Calculated properties

Compound & Space group & Case & Method & Remark & Result \\
\hline
a-SiO₂ with a surface OH coverage of 4.1 per nm² & - & tris(acetylacetonato)ruthenium adsorbed on a full inhibitor layer of (dimethylamino)trimethylsilane (bound by SiMe3(NMe2) + H* → SiC3H9* + C2H7N; 2.8 per nm²), slab cell with a surface area of 1.45 nm² & transition-state theory on r2SCAN+rVV10 & not checked against measurements; crowded by its periodic images; one patch of a glass that a learned potential made; the slab has a lower form; with estimated vibrations & Ea(molecular desorption, 250 °C) in the Arrhenius rate law 0.75 eV; log10 of the pre-exponential factor for molecular desorption in s⁻¹ at 250 °C 19.3; base-10 logarithm of the rate constant for desorption of the intact molecule in s⁻¹ at 150 °C 10.4; base-10 logarithm of the rate constant for desorption of the intact molecule in s⁻¹ at 250 °C 12.1 \\
amorphous Ga-Zn oxide (Ga:Zn = 1:1) & - & Ga atom (bonded to 4 O; 2.85 Å from the defect) at interstitial H (charge -1; as a hydroxyl; nearest metals Ga at 2.4 Å, Ga at 2.5 Å, Zn at 2.5 Å, Ga at 2.7 Å and Ga at 2.9 Å) & HSE06 on r2SCAN geometries & such values missed their lab check; a learned potential made the glass; metals trap two of the electrons, and in HSE06 such forms are almost never as stable as charge +1; includes a lasting rearrangement of the glass & ⁷¹Ga quadrupole coupling constant (C_Q) 16.4 MHz \\
paired Sc_Al substituents at the 180° DW on (11-20) in wz-AlN & - & armchair-type inversion boundary, defect complex of charge 0 at fractional coordinates (0.333, 0.667, 0) and (-0.333, 0.333, -0.5) of the nonpolar parent phase, one per 107 Å² of wall & r2SCAN+rVV10 & not checked against measurements & energy of attraction between the defect and the domain wall (negative if they repel) 0.110 eV; abs(ΔE) between the two domains 0.000 eV \\
a-Al₂O₃ with a surface OH coverage of 7.2 per nm² & - & reaction O-H* + IiPr → O* and (IiPr·H)* (IiPr = 1,3-diisopropylimidazol-2-ylidene), surface cell area 2.22 nm², p = 10 Pa & transition-state theory on ωB97M-V//r2SCAN+rVV10 & r2SCAN+rVV10 missed its lab check on sticking probabilities; no saddle was found; one patch of a glass that a learned potential made; the path is probably at a poor site; the slab has a lower form & log10 of the one-way (forward) rate per site in s⁻¹ at 250 °C, with no reverse reaction 4.3 \\
H₂O(a) + O(a) → 2 OH(a) step at the platinum (111) surface & - & - & RPBE//rev-vdW-DF2 & not checked against measurements & reaction energy E_rxn, non-interacting separate adsorbates 0.71 eV \\
HfCp2Me2 adsorbed on Si(100)-(2×1), with one H on each dimer atom & - & non-dissociative adsorption, θ = 0.85 nm⁻² & r2SCAN+rVV10 & - & shortest nonbonded Hf···H distance between adsorbate Hf and surface H 3.29 Å; largest change in Hf–C bond distance upon adsorption 0.012 Å \\
monolayer of GeSe isostructural with SnS & - & armchair-direction strain of +2%, laterally clamped, geometry optimization from a polar state & DFT-LDA & not checked against measurements & lattice parameter (armchair) 4.106 Å; lattice period along the zigzag axis 3.913 Å; distance between the top and bottom atomic planes 2.60 Å; in-plane polar displacement of the cations along the armchair (AC) direction 0.285 Å; 2D polarisation P∥ parallel to the layer 323 pC/m; mean effective charge of a metal cation over its polar off-centre shift 5.7 e \\
1T-TiS₂ monolayer, free-standing, with one top-side S point vacancy and one Li atom & - & adatom binding site reached from the lower side & r2SCAN+rVV10 & this method missed its lab check & height above the mid-plane of the sheet -2.67 Å \\
gas-phase reaction ReO3F → ReO3 + F & - & - & ωB97M-V//PBE0-D3(BJ) & - & BDE_298 512.4 kJ/mol; ΔG_rxn at 298 K and 1 bar 468 kJ/mol; ΔG_rxn at 500 K and 1 bar 438 kJ/mol; ΔG_rxn at 700 K and 1 bar 409 kJ/mol \\
the gas-phase reaction SiH2(NHtBu)2 + H2O → SiH2(NHtBu)(OH) + tBuNH2 & - & - & PBE0-D3(BJ) & not checked against measurements & heat of reaction at 298 K (ΔH, negative if exothermic) -37.5 kJ/mol; entropy of reaction, ΔS_rxn (T = 298 K, P = 1 bar) 34 J/(mol K) \\
sinoite (Si₂ON₂) & - & Fe_Si center & HSE06 hybrid DFT & - & distance between Fe and its nearest neighbor O in the +1 charge state 1.74 Å; displacement of Fe from the lattice site in charge state +1 0.08 Å; distance between Fe and its nearest neighbor O in the 0 charge state 1.76 Å; displacement of Fe from the lattice site in charge state 0 0.11 Å; distance between Fe and its nearest neighbor O in the -1 charge state 1.82 Å; displacement of Fe from the lattice site in charge state -1 0.09 Å \\
reaction Ru(cod)(CO)3* + O* → Ru(cod)(CO)2* + CO2* on Ru(0001) & - & cod: 1,5-cyclooctadiene & harmonic transition-state theory on rev-vdW-DF2 & this method missed its lab check on barriers; only an estimate, as no saddle converged & base-10 logarithm of the per-site reverse rate constant in s⁻¹ at 300 °C and unit coverages 4.9 \\
cubic Cu₂O & Pn-3m & Pd_Cu center & HSE06 hybrid DFT & - & max. stable charge state q 1 e; q_min (lowest stable charge state) -1 e \\
interstitial W in amorphous TaN & - & largest interstitial voids as initial sites, relaxed, arithmetic mean over sites & r2SCAN meta-GGA & a learned potential made the glass & W Bader charge in the transition state for the lowest-barrier migration hop 1.08 e; volume of the Bader basin of W at the easiest hop's saddle 15.0 Å^3; on-site magnetic moment of tungsten at the saddle point of the lowest-activation-energy hop 0.1 Bohr magnetons; distance from W to its nearest atom at the easiest hop's saddle 2.04 Å \\
amorphous InGaZnO4 (cooled at 3 K/ps) & - & In atom (with a share of the trapped electrons; neighbours O at 2.27, 2.30, 2.35, 2.44 and 2.51 Å; H at 2.03 Å; nearest metal Ga at 2.73 Å; 1.74 Å from the defect) at an O vacancy holding one H (charge -1; as H on metal; the missing O was bonded to 2 In and 1 Ga; nearest metals Ga at 1.7 Å, In at 1.8 Å, In at 2.2 Å, Ga at 3.3 Å and Zn at 3.5 Å) & r2SCAN meta-GGA & such values missed their lab check, which had only other elements; a learned potential made the glass; it may ionize in a larger cell; metals trap two of the electrons, and in HSE06 such forms are almost never as stable as charge +1 & ¹¹⁵In NQCC (C_Q) -238 MHz; electric field gradient asymmetry parameter 0.89 \\
(100) surface of AgCl & - & reaction Ag* + SMe2(g) → Ag(SMe2)* at a top Ag atom (originally bonded to 4 Cl), A = 1.81 nm² per surface cell & ωB97M-V//r2SCAN+rVV10 & not checked against measurements; the whole slab distorted, so it may not be the real surface & ligand uptake energy (negative = exothermic) -0.88 eV \\
reaction HF + GeF₃(SiH₃) → GeF₄ + SiH₄ in aqueous solution & - & 1 M in pure H2O, no dissociation, no explicit solvent waters & PBE0-D3(BJ)/SMD//B3LYP-D4 & checked against only a few measurements; the continuum hydrates HF too weakly & change in Gibbs energy on reaction at 25 °C 19.8 kJ/mol \\
decomposition of adsorbed BHOCH(CH₂N(CH₃)₂)(CH₃) to adsorbed BOCH(CH₂N(CH₃)₂)(CH₃) and adsorbed H over Cu(111) & - & - & r2SCAN+rVV10//rev-vdW-DF2 & not checked against measurements & reaction energy E_rxn, non-interacting separate adsorbates -0.03 eV \\
the aqueous cleavage of the Ge-Si bond of GeH2(SiH3)-SiH3 (a cluster model of SiGe) by NH3 & - & 3 further explicit waters, etchant at 1 mol/L, direct path with no adduct & r2SCAN-D4/SMD//B3LYP-D4 & this method missed its lab check & reactant-complex free energy at 25 °C, referenced to the free reactants 28.8 kJ/mol; ΔG of the intermediate vs. separated reactants (bond broken, new group bound to the center, 25 °C) 165.1 kJ/mol; free energy of the second transition state (2 hydrogen transfers) with respect to the isolated reactants at 25 °C 165.6 kJ/mol; Gibbs free energy of the product complex relative to the separated reactants at 25 °C 47.9 kJ/mol \\
gas-phase reaction PtBr → Pt + Br & - & - & PBE0-D3(BJ) & spin-orbit coupling is treated only roughly & Pt-Br internuclear distance to the outgoing ligand in the undissociated reactant 2.266 Å; total Wiberg-Mayer bond order to the dissociating ligand 1.18; inverse compliance constant of the breaking bond 254 N/m; Bader charge of the leaving ligand in the reactant -0.19 e; vertical electronic dissociation energy (unrelaxed fragments) 299 kJ/mol \\
tetragonal (P42/nmc) ZrO2 with Ga on 6.25% of the cation sites and V on 6.25% of the cation sites & - & stress-free, one quasi-random Zr28Ga2V2O64 cell & r2SCAN+rVV10 & the tetragonal cell is distorted, and is tetragonal only on average & effective coordination number of gallium 4.9; mean Ga bond length 1.935 Å; effective coordination number of zirconium 6.5; mean Zr bond length 2.143 Å; effective coordination number of vanadium 4.0; mean V bond length 1.735 Å \\
clean NiSi(010) surface (indexed in Pnma with b as the shortest axis) & - & surface Ni atom (bonded to 4 Si, and to C of the adsorbate; 0.3 Å above the adsorbate-free surface's top heavy atom) beside reacted Ni(CO)4 (split into C3NiO3 (on Ni and Si) and CO (on Ni)), coverage 0.89 × 10¹⁴ cm⁻² & r2SCAN+rVV10 & the thin slab distorts; the surface is metastable, as it has a lower form; other products may be lower & d_min(Ni–Si) 2.26 Å; longest Ni–Si bond 2.39 Å; substrate–adsorbate bond distance d(Ni–C) 1.79 Å \\
gas-phase reaction Zr(vinyl)4 → ZrH(vinyl)3 + C2H2 & - & - & transition-state theory on ωB97M(2)//ωB97M-V & not checked against measurements; the saddle lies below the separated products & log10 of the high-pressure-limit rate constant in s⁻¹ at 200 °C -4.5; log10 of the high-pressure-limit rate constant in s⁻¹ at 300 °C -1.4; log10 of the high-pressure-limit rate constant in s⁻¹ at 400 °C 0.8 \\
Ir & Fm-3m & free-standing 1.16 nm thick (100) film, 6 atomic layers, with 6.7 Cl atoms/nm² adsorbed in an ordered layer on the top face, 300 K, current along [011] & RPBE on rescaled r2SCAN geometries & not checked against measurements & ballistic conductance per unit width at E − EF = -0.2 eV 20.1 G₀/nm; ballistic conductance per unit width at E − EF = -0.1 eV 18.4 G₀/nm; ballistic conductance per unit width at E − EF = +0.1 eV 17.4 G₀/nm; ballistic conductance per unit width at E − EF = +0.2 eV 17.3 G₀/nm \\